Calculated properties

Calculations on WSiTe (P4/nmm) with r²SCAN+D4 yield an enthalpy of formation of -0.05 eV/atom.